## SiTaZn2 (space group P4/mmm)
vdW-DF2 results
remark: doubtful: it relaxed to a cell whose proportions differ from the given one's by over 8%
density of states within about 0.2 eV of the Fermi level: 0.504 states/eV per atom
mean Fermi velocity: 5.443 10⁵ m/s
Drude plasma energy (mean over directions): 5.542 eV
Drude plasma energy (in the basal plane): 5.678 eV
Drude plasma energy (along c): 5.259 eV
resistivity times mean free path, ρλ (mean over directions): 10.68 10⁻¹⁶ Ω m²

## B2 AlCo, sheared by +1.5% between the [001] and [110] axes
HSE results
density of states within about 0.2 eV of the Fermi level: 0.199 states/eV per atom
mean Fermi velocity: 3.566 10⁵ m/s
energy relative to the unstrained cell: 1.331 meV/atom
shear stress: 2.569 GPa

## CuMo3 (space group Pm-3n)
GGA-PBEsol results
density of states within about 0.2 eV of the Fermi level: 0.770 states/eV per atom
shear modulus (Hill average): 108.2 GPa
Young's modulus (Hill average): 284.6 GPa
elastic constant C11: 480.2 GPa
elastic constant C12: 145.9 GPa
elastic constant C44: 80.23 GPa

## La4O (space group Pm-3m), (110) biaxial strain, ε_∥ = -2.4%, ε_⊥ = 0
WC results
density of states within about 0.2 eV of the Fermi level: 1.046 states/eV per atom